Relaxed structures from a DFT study of atomic C adsorbed on Si-terminated tetragonal WSi2(112) precovered with 4.8 Cl per nm²

They can include metastable forms and reference structures, such as a clean host or a free molecule. Learned potentials proposed many of the starting structures, and made any amorphous part.

A slab (Cl6Si60W24), relaxed in rev-vdW-DF2 with the first 48 atoms held:
90
Lattice="12.8777 0 0 -3.2607 9.6582 0 0 0 25" pbc="T T F"
Si 3.079 3.092 6
Si 9.518 3.092 6
Si -0.154 6.311 6
Si 6.285 6.311 6
Si 3.051 9.531 6
Si 9.49 9.531 6
Si 5.51 2.3 6.67
Si 11.949 2.3 6.67
Si 2.276 5.519 6.67
Si 8.715 5.519 6.67
Si -0.957 8.739 6.67
Si 5.482 8.739 6.67
W 1.479 1.485 7.322
W 7.918 1.485 7.322
W 4.685 4.705 7.322
W 11.124 4.705 7.322
W 1.451 7.924 7.322
W 7.89 7.924 7.322
Si 3.887 0.671 7.973
Si 10.326 0.671 7.973
Si 0.654 3.89 7.973
Si 7.093 3.89 7.973
Si 3.86 7.109 7.973
Si 10.299 7.109 7.973
Si 3.085 3.098 8.643
Si 9.524 3.098 8.643
Si -0.148 6.317 8.643
Si 6.29 6.317 8.643
Si 3.057 9.537 8.643
Si 9.496 9.537 8.643
W 5.493 2.283 9.294
W 11.932 2.283 9.294
W 2.26 5.503 9.294
W 8.699 5.503 9.294
W -0.973 8.722 9.294
W 5.465 8.722 9.294
Si 1.462 1.468 9.946
Si 7.901 1.468 9.946
Si 4.668 4.688 9.946
Si 11.107 4.688 9.946
Si 1.435 7.907 9.946
Si 7.874 7.907 9.946
Si 3.893 0.676 10.616
Si 10.332 0.676 10.616
Si 0.66 3.896 10.616
Si 7.099 3.896 10.616
Si 3.866 7.115 10.616
Si 10.304 7.115 10.616
W 3.082 3.097 11.256
W 9.522 3.097 11.257
W -0.15 6.317 11.257
W 6.288 6.317 11.256
W 3.055 9.536 11.257
W 9.494 9.536 11.256
Si 5.509 2.302 11.877
Si 11.948 2.302 11.877
Si 2.276 5.521 11.877
Si 8.715 5.521 11.877
Si -0.957 8.741 11.877
Si 5.482 8.741 11.877
Si 1.452 1.46 12.795
Si 7.891 1.46 12.796
Si 4.658 4.68 12.795
Si 11.097 4.68 12.795
Si 1.425 7.9 12.795
Si 7.864 7.899 12.794
W 3.908 0.692 13.146
W 10.347 0.692 13.146
W 0.674 3.912 13.145
W 7.113 3.912 13.145
W 3.88 7.131 13.146
W 10.319 7.132 13.146
Si 3.042 3.056 13.871
Si 9.481 3.056 13.872
Si -0.19 6.276 13.872
Si 6.248 6.276 13.871
Si 3.015 9.495 13.872
Si 9.454 9.495 13.871
Si 5.558 2.353 14.492
Si 11.999 2.351 14.492
Si 2.328 5.569 14.492
Si 8.765 5.571 14.492
Si -0.907 8.789 14.492
Si 5.535 8.787 14.492
Cl 5.529 2.33 16.576
Cl 11.973 2.325 16.576
Cl 2.305 5.541 16.576
Cl 8.739 5.546 16.576
Cl -0.933 8.765 16.576
Cl 5.511 8.759 16.576

A slab (Cl6Si60W24), relaxed in rev-vdW-DF2 with the first 48 atoms held:
90
Lattice="12.8777 0 0 -3.2607 9.6582 0 0 0 25" pbc="T T F"
Si 3.079 3.092 6
Si 9.518 3.092 6
Si -0.154 6.311 6
Si 6.285 6.311 6
Si 3.051 9.531 6
Si 9.49 9.531 6
Si 5.51 2.3 6.67
Si 11.949 2.3 6.67
Si 2.276 5.519 6.67
Si 8.715 5.519 6.67
Si -0.957 8.739 6.67
Si 5.482 8.739 6.67
W 1.479 1.485 7.322
W 7.918 1.485 7.322
W 4.685 4.705 7.322
W 11.124 4.705 7.322
W 1.451 7.924 7.322
W 7.89 7.924 7.322
Si 3.887 0.671 7.973
Si 10.326 0.671 7.973
Si 0.654 3.89 7.973
Si 7.093 3.89 7.973
Si 3.86 7.109 7.973
Si 10.299 7.109 7.973
Si 3.085 3.098 8.643
Si 9.524 3.098 8.643
Si -0.148 6.317 8.643
Si 6.29 6.317 8.643
Si 3.057 9.537 8.643
Si 9.496 9.537 8.643
W 5.493 2.283 9.294
W 11.932 2.283 9.294
W 2.26 5.503 9.294
W 8.699 5.503 9.294
W -0.973 8.722 9.294
W 5.465 8.722 9.294
Si 1.462 1.468 9.946
Si 7.901 1.468 9.946
Si 4.668 4.688 9.946
Si 11.107 4.688 9.946
Si 1.435 7.907 9.946
Si 7.874 7.907 9.946
Si 3.893 0.676 10.616
Si 10.332 0.676 10.616
Si 0.66 3.896 10.616
Si 7.099 3.896 10.616
Si 3.866 7.115 10.616
Si 10.304 7.115 10.616
W 3.049 9.526 11.243
W 3.083 3.097 11.257
W 9.514 3.094 11.259
W -0.148 6.317 11.262
W 6.288 6.311 11.254
W 9.496 9.537 11.253
Si 5.476 2.31 11.867
Si 11.953 2.303 11.873
Si 2.282 5.525 11.888
Si 8.715 5.517 11.873
Si -0.952 8.734 11.882
Si 5.451 8.743 11.891
Si 7.944 1.431 12.7
Si 1.458 7.936 12.732
Si 1.451 1.459 12.789
Si 4.657 4.674 12.816
Si 11.101 4.675 12.824
Si 7.865 7.892 12.778
W 10.359 0.69 13.143
W 0.676 3.91 13.139
W 10.313 7.128 13.139
W 3.897 0.687 13.164
W 7.135 3.919 13.165
W 3.886 7.149 13.16
Si 3.046 3.028 13.886
Si 9.5 3.036 13.871
Si -0.171 6.287 13.867
Si 6.262 6.257 13.859
Si 9.452 9.489 13.861
Si 5.926 1.977 14.222
Si 2.833 9.213 14.377
Si 12.021 2.343 14.488
Si 2.385 5.494 14.503
Si 8.825 5.538 14.493
Si 5.687 8.671 14.488
Si -0.967 8.8 14.5
Cl 2.418 9.041 16.439
Cl 11.991 2.314 16.572
Cl 2.378 5.366 16.584
Cl 8.792 5.5 16.575
Cl 5.881 8.611 16.562
Cl -1.145 8.799 16.576

A slab (CCl6Si60W24), relaxed in rev-vdW-DF2 with the first 48 atoms held:
91
Lattice="12.8777 0 0 -3.2607 9.6582 0 0 0 25" pbc="T T F"
Si 3.079 3.092 6
Si 9.518 3.092 6
Si -0.154 6.311 6
Si 6.285 6.311 6
Si 3.051 9.531 6
Si 9.49 9.531 6
Si 5.51 2.3 6.67
Si 11.949 2.3 6.67
Si 2.276 5.519 6.67
Si 8.715 5.519 6.67
Si -0.957 8.739 6.67
Si 5.482 8.739 6.67
W 1.479 1.485 7.322
W 7.918 1.485 7.322
W 4.685 4.705 7.322
W 11.124 4.705 7.322
W 1.451 7.924 7.322
W 7.89 7.924 7.322
Si 3.887 0.671 7.973
Si 10.326 0.671 7.973
Si 0.654 3.89 7.973
Si 7.093 3.89 7.973
Si 3.86 7.109 7.973
Si 10.299 7.109 7.973
Si 3.085 3.098 8.643
Si 9.524 3.098 8.643
Si -0.148 6.317 8.643
Si 6.29 6.317 8.643
Si 3.057 9.537 8.643
Si 9.496 9.537 8.643
W 5.493 2.283 9.294
W 11.932 2.283 9.294
W 2.26 5.503 9.294
W 8.699 5.503 9.294
W -0.973 8.722 9.294
W 5.465 8.722 9.294
Si 1.462 1.468 9.946
Si 7.901 1.468 9.946
Si 4.668 4.688 9.946
Si 11.107 4.688 9.946
Si 1.435 7.907 9.946
Si 7.874 7.907 9.946
Si 3.893 0.676 10.616
Si 10.332 0.676 10.616
Si 0.66 3.896 10.616
Si 7.099 3.896 10.616
Si 3.866 7.115 10.616
Si 10.304 7.115 10.616
W 3.077 3.094 11.265
W 9.525 3.084 11.272
W -0.152 6.311 11.261
W 6.289 6.319 11.257
W 3.056 9.535 11.258
W 9.48 9.549 11.282
Si 5.512 2.297 11.875
Si 11.957 2.311 11.921
Si 2.275 5.521 11.872
Si 8.704 5.528 11.878
Si -0.957 8.739 11.88
Si 5.481 8.722 11.873
Si 1.474 1.502 12.699
Si 7.893 1.472 12.823
Si 4.649 4.675 12.787
Si 11.09 4.67 12.769
Si 1.432 7.892 12.764
Si 7.864 7.889 12.765
W 3.904 0.692 13.146
W 7.106 3.918 13.14
W 3.87 7.125 13.138
W 10.328 7.118 13.139
W 10.342 0.696 13.244
W 0.692 3.946 13.167
Si 3.04 3.047 13.878
Si 9.47 3.091 13.907
Si -0.18 6.262 13.87
Si 6.243 6.283 13.866
Si 9.599 9.389 13.897
Si 2.995 9.503 13.867
Si 5.516 2.403 14.495
Si 8.826 5.51 14.492
Si 2.381 5.551 14.497
Si -0.695 8.609 14.505
Si 5.431 8.776 14.48
C 11.773 0.978 14.66
Si -0.703 2.741 14.88
Cl 5.512 2.35 16.579
Cl 2.353 5.531 16.58
Cl 8.69 5.59 16.57
Cl -0.778 8.636 16.59
Cl 5.444 8.794 16.56
Cl -1.149 3.42 16.785

A slab (CCl6Si60W24), relaxed in rev-vdW-DF2 with the first 48 atoms held:
91
Lattice="12.8777 0 0 -3.2607 9.6582 0 0 0 25" pbc="T T F"
Si 3.079 3.092 6
Si 9.518 3.092 6
Si -0.154 6.311 6
Si 6.285 6.311 6
Si 3.051 9.531 6
Si 9.49 9.531 6
Si 5.51 2.3 6.67
Si 11.949 2.3 6.67
Si 2.276 5.519 6.67
Si 8.715 5.519 6.67
Si -0.957 8.739 6.67
Si 5.482 8.739 6.67
W 1.479 1.485 7.322
W 7.918 1.485 7.322
W 4.685 4.705 7.322
W 11.124 4.705 7.322
W 1.451 7.924 7.322
W 7.89 7.924 7.322
Si 3.887 0.671 7.973
Si 10.326 0.671 7.973
Si 0.654 3.89 7.973
Si 7.093 3.89 7.973
Si 3.86 7.109 7.973
Si 10.299 7.109 7.973
Si 3.085 3.098 8.643
Si 9.524 3.098 8.643
Si -0.148 6.317 8.643
Si 6.29 6.317 8.643
Si 3.057 9.537 8.643
Si 9.496 9.537 8.643
W 5.493 2.283 9.294
W 11.932 2.283 9.294
W 2.26 5.503 9.294
W 8.699 5.503 9.294
W -0.973 8.722 9.294
W 5.465 8.722 9.294
Si 1.462 1.468 9.946
Si 7.901 1.468 9.946
Si 4.668 4.688 9.946
Si 11.107 4.688 9.946
Si 1.435 7.907 9.946
Si 7.874 7.907 9.946
Si 3.893 0.676 10.616
Si 10.332 0.676 10.616
Si 0.66 3.896 10.616
Si 7.099 3.896 10.616
Si 3.866 7.115 10.616
Si 10.304 7.115 10.616
W 3.072 3.097 11.266
W 9.524 3.1 11.259
W -0.137 6.304 11.287
W 6.282 6.309 11.265
W 3.051 9.528 11.261
W 9.492 9.547 11.256
Si 5.516 2.297 11.874
Si 11.926 2.301 11.873
Si 2.29 5.525 11.92
Si 8.715 5.511 11.881
Si -0.96 8.745 11.879
Si 5.48 8.738 11.873
Si 1.469 7.918 12.707
Si 7.88 1.445 12.79
Si 1.463 1.492 12.778
Si 4.664 4.665 12.776
Si 11.082 4.69 12.756
Si 7.846 7.894 12.781
W 3.906 0.697 13.143
W 10.337 0.685 13.139
W 7.119 3.901 13.147
W 10.3 7.144 13.135
W 0.676 3.914 13.249
W 3.914 7.138 13.164
Si 3.093 3.061 13.9
Si 9.467 3.063 13.868
Si 6.247 6.264 13.883
Si -0.307 6.442 13.908
Si 3.003 9.484 13.876
Si 9.42 9.509 13.852
Si 5.575 2.342 14.502
Si 11.887 2.354 14.483
Si 8.662 5.685 14.498
Si 5.518 8.823 14.498
Si -1.093 8.998 14.5
C 0.918 5.337 14.675
Si 2.706 5.665 14.846
Cl 5.59 2.237 16.583
Cl 11.934 2.315 16.561
Cl 8.69 5.605 16.58
Cl 5.503 8.793 16.581
Cl -1.069 8.937 16.584
Cl 3.39 5.248 16.761

A slab (CCl6Si60W24), relaxed in rev-vdW-DF2 with the first 48 atoms held:
91
Lattice="12.8777 0 0 -3.2607 9.6582 0 0 0 25" pbc="T T F"
Si 3.079 3.092 6
Si 9.518 3.092 6
Si -0.154 6.311 6
Si 6.285 6.311 6
Si 3.051 9.531 6
Si 9.49 9.531 6
Si 5.51 2.3 6.67
Si 11.949 2.3 6.67
Si 2.276 5.519 6.67
Si 8.715 5.519 6.67
Si -0.957 8.739 6.67
Si 5.482 8.739 6.67
W 1.479 1.485 7.322
W 7.918 1.485 7.322
W 4.685 4.705 7.322
W 11.124 4.705 7.322
W 1.451 7.924 7.322
W 7.89 7.924 7.322
Si 3.887 0.671 7.973
Si 10.326 0.671 7.973
Si 0.654 3.89 7.973
Si 7.093 3.89 7.973
Si 3.86 7.109 7.973
Si 10.299 7.109 7.973
Si 3.085 3.098 8.643
Si 9.524 3.098 8.643
Si -0.148 6.317 8.643
Si 6.29 6.317 8.643
Si 3.057 9.537 8.643
Si 9.496 9.537 8.643
W 5.493 2.283 9.294
W 11.932 2.283 9.294
W 2.26 5.503 9.294
W 8.699 5.503 9.294
W -0.973 8.722 9.294
W 5.465 8.722 9.294
Si 1.462 1.468 9.946
Si 7.901 1.468 9.946
Si 4.668 4.688 9.946
Si 11.107 4.688 9.946
Si 1.435 7.907 9.946
Si 7.874 7.907 9.946
Si 3.893 0.676 10.616
Si 10.332 0.676 10.616
Si 0.66 3.896 10.616
Si 7.099 3.896 10.616
Si 3.866 7.115 10.616
Si 10.304 7.115 10.616
W 3.089 3.109 11.273
W 9.524 3.092 11.267
W -0.151 6.308 11.264
W 6.261 6.305 11.327
W 3.05 9.525 11.274
W 9.487 9.528 11.268
Si 5.516 2.28 11.904
Si 11.942 2.306 11.884
Si 2.236 5.544 11.869
Si 8.709 5.523 11.895
Si -0.944 8.725 11.879
Si 5.473 8.762 11.895
Si 4.718 4.598 12.546
Si 1.406 1.402 12.715
Si 7.915 7.924 12.682
Si 7.917 1.45 12.763
Si 11.102 4.664 12.78
Si 1.399 7.883 12.831
W 3.906 0.682 13.15
W 10.362 0.688 13.152
W 0.698 3.918 13.176
W 7.156 3.894 13.153
W 10.318 7.13 13.151
W 3.872 7.18 13.15
Si 2.917 2.866 13.878
Si 9.511 3.009 13.894
Si -0.204 6.261 13.882
Si 3.024 9.458 13.902
Si 9.468 9.476 13.901
Si 6.135 6.176 14.027
C 4.271 5.38 14.225
Si 5.922 2.104 14.519
Si 12.072 2.309 14.517
Si 8.989 5.415 14.504
Si 5.808 8.625 14.52
Si -0.862 8.757 14.513
Si 2.424 5.376 14.598
Cl 5.753 2.164 16.592
Cl 12.006 2.244 16.601
Cl 8.929 5.368 16.588
Cl 2.11 5.79 16.598
Cl -0.928 8.705 16.596
Cl 5.497 8.71 16.588

A slab (Cl6Si60W24), relaxed in rev-vdW-DF2 with the first 48 atoms held:
90
Lattice="12.8777 0 0 -3.2607 9.6582 0 0 0 25" pbc="T T F"
Si 3.079 3.092 6
Si 9.518 3.092 6
Si -0.154 6.311 6
Si 6.285 6.311 6
Si 3.051 9.531 6
Si 9.49 9.531 6
Si 5.51 2.3 6.67
Si 11.949 2.3 6.67
Si 2.276 5.519 6.67
Si 8.715 5.519 6.67
Si -0.957 8.739 6.67
Si 5.482 8.739 6.67
W 1.479 1.485 7.322
W 7.918 1.485 7.322
W 4.685 4.705 7.322
W 11.124 4.705 7.322
W 1.451 7.924 7.322
W 7.89 7.924 7.322
Si 3.887 0.671 7.973
Si 10.326 0.671 7.973
Si 0.654 3.89 7.973
Si 7.093 3.89 7.973
Si 3.86 7.109 7.973
Si 10.299 7.109 7.973
Si 3.085 3.098 8.643
Si 9.524 3.098 8.643
Si -0.148 6.317 8.643
Si 6.29 6.317 8.643
Si 3.057 9.537 8.643
Si 9.496 9.537 8.643
W 5.493 2.283 9.294
W 11.932 2.283 9.294
W 2.26 5.503 9.294
W 8.699 5.503 9.294
W -0.973 8.722 9.294
W 5.465 8.722 9.294
Si 1.462 1.468 9.946
Si 7.901 1.468 9.946
Si 4.668 4.688 9.946
Si 11.107 4.688 9.946
Si 1.435 7.907 9.946
Si 7.874 7.907 9.946
Si 3.893 0.676 10.616
Si 10.332 0.676 10.616
Si 0.66 3.896 10.616
Si 7.099 3.896 10.616
Si 3.866 7.115 10.616
Si 10.304 7.115 10.616
W 3.082 3.097 11.257
W 9.522 3.097 11.256
W -0.15 6.317 11.256
W 6.289 6.317 11.257
W 3.055 9.536 11.256
W 9.494 9.536 11.257
Si 5.509 2.301 11.877
Si 11.948 2.302 11.877
Si 2.276 5.522 11.877
Si 8.715 5.521 11.877
Si -0.958 8.74 11.877
Si 5.481 8.741 11.877
Si 1.452 1.461 12.794
Si 7.89 1.46 12.796
Si 4.658 4.68 12.795
Si 11.095 4.68 12.796
Si 1.424 7.899 12.798
Si 7.863 7.901 12.793
W 3.907 0.692 13.145
W 10.346 0.693 13.146
W 0.674 3.912 13.145
W 7.114 3.912 13.145
W 3.88 7.131 13.145
W 10.318 7.131 13.145
Si 3.042 3.057 13.872
Si 9.48 3.057 13.872
Si -0.193 6.276 13.87
Si 6.247 6.276 13.871
Si 3.014 9.495 13.872
Si 9.452 9.496 13.872
Si 5.553 2.357 14.492
Si 11.993 2.357 14.492
Si 2.318 5.577 14.491
Si 8.758 5.577 14.492
Si -0.912 8.794 14.492
Si 5.526 8.795 14.492
Cl 5.523 2.336 16.576
Cl 11.968 2.333 16.576
Cl 2.287 5.555 16.575
Cl 8.732 5.553 16.576
Cl -0.939 8.767 16.576
Cl 5.499 8.771 16.577
